Simulation summary

Task: estimate the DFT-HSE06 result for C₅H₅BrCuIN₂ in P2₁/c.
Answer: computed least direct gap 2.86 eV, computed band gap with spin-orbit coupling 2.78 eV and computed least direct gap with spin-orbit coupling 2.78 eV

Q: What does r2SCAN+rVV10 give for C₆H₈MnN₂O₄S in Cmcm?
A: The computed least direct gap is 3.09 eV.